Simulation summary

With r²SCAN+U with independent particles and r²SCAN+U's gap, where absorption reaches 1 per μm, we obtain for orthorhombic VMnLiO4 (Cmcm) (gap: own, wavelength: 589, thickness: 500) (remark: by direct transitions alone, 0.10 eV above the indirect gap) a threshold energy hν for an absorption coefficient of 1 per micron of 2.59 eV.
With r²SCAN+rVV10 with independent particles and HSE06's gap, where absorption reaches 1 per μm, we obtain for hexagonal NbKSe2 (P6_3/mmc) (gap: HSE06, wavelength: 589, thickness: 500) (remark: by direct transitions alone, 0.20 eV above the indirect gap) a threshold energy hν for an absorption coefficient of 1 per micron of 1.43 eV.
Calculations on monoclinic KSbSe2 (C2/c) (gap: HSE06, wavelength: 589, thickness: 500) with r²SCAN+rVV10 with independent particles and HSE06's gap, where absorption reaches 1 per μm (remark: by direct transitions alone, 0.20 eV above the indirect gap) yield a threshold energy hν for an absorption coefficient of 1 per micron of 1.98 eV.
Calculations on KFeMo2O8 (P-3m1) (gap: HSE06, wavelength: 589, thickness: 500) with r²SCAN+U with independent particles and HSE06's gap, where absorption reaches 1 per μm yield a threshold energy hν for an absorption coefficient of 1 per micron of 4.03 eV.
With r²SCAN+rVV10 with independent particles and HSE06's gap, where absorption reaches 1 per μm, we obtain for orthorhombic SnZrSe3 (Pnma) (gap: HSE06, wavelength: 589, thickness: 500) a threshold energy hν for an absorption coefficient of 1 per micron of 1.40 eV.
With r²SCAN with independent particles and HSE06's gap, where absorption reaches 1 per μm, we obtain for ZnBe4O5 (P21) (gap: HSE06, wavelength: 589, thickness: 500) a threshold energy hν for an absorption coefficient of 1 per micron of 6.88 eV.
Calculations on orthorhombic Sn3PbO8 (Pmn2_1) (gap: HSE06, wavelength: 450, thickness: 500) with r²SCAN+rVV10 with independent particles and HSE06's gap, where absorption reaches 1 per μm (remark: 0.63 eV above the gap) yield a threshold energy hν for an absorption coefficient of 1 per micron of 2.32 eV.
Calculations on orthorhombic CdBaS2 (Pnma) (gap: G0W0, wavelength: 589, thickness: 500) with r²SCAN+rVV10 with independent particles and G0W0's gap, where absorption reaches 1 per μm yield a threshold energy hν for an absorption coefficient of 1 per micron of 3.22 eV.